Task: estimate the RPBE at r²SCAN's lattice result for the complex formed by Hf-site Ca and O-site N in m-HfO2 (charge +2, at a 3-fold site of O, C1 symmetry, local vibrational mode: the highest of 2) (remark: its lab check passed, but had no case like this).
Answer: mode frequency (harmonic) 1031 cm^-1

Q: What does r²SCAN+rVV10 give for the band of the antisymmetric deformation of GeH3 bonded to Ge (2 modes per cell) at the reacting site before the step GeH3* → GeH* + H2(g) (at the two atoms of one dimer (Ge-GeH3 and Ge-H)) on Si(001)-2×1 with adsorbed H on all spectator sites (2.4 nm² supercell)?
A: The intensity-weighted band center in the harmonic approximation is 877 cm^-1 and the harmonic wavenumber after deuteration (H → D) is 623 cm^-1.

Task: estimate the r²SCAN+rVV10 result for the band of the antisymmetric C-H stretch of CH3 bonded to N (the lower in wavenumber of 2 such; 3 modes per cell) at the reacting site after the step N-H* + Hf(NMe2)4 → N-Hf(NMe2)3* + HNMe2 on (0001) face of beta-Si3N4 carrying 6.0 NH2 sites and 6.0 NH sites per nm² (1.5 nm² supercell) (remark: such values missed their lab check in r2SCAN+rVV10; the product may have lower forms).
Answer: intensity-weighted band center in the harmonic approximation 2934 cm^-1, anharmonicity-corrected wavenumber (Morse model) 2801 cm^-1 and harmonic wavenumber after deuteration (H → D) 2171 cm^-1

Q: What does rev-vdW-DF2 give for the band of the bend of OH bonded to Si (2 modes per cell) at the reacting site before the step O-HfCl3* + H2O → O-HfCl2(OH)* + HCl (earlier: HfCl4 binds at O-H and loses Cl as HCl) on Q³ α-cristobalite SiO2(101) surface (4.9 SiOH nm⁻²) (1.6 nm² supercell) (remark: such values missed their lab check in r2SCAN+rVV10; less sure, as it couples to atoms that were held)?
A: The intensity-weighted band center in the harmonic approximation is 847 cm^-1.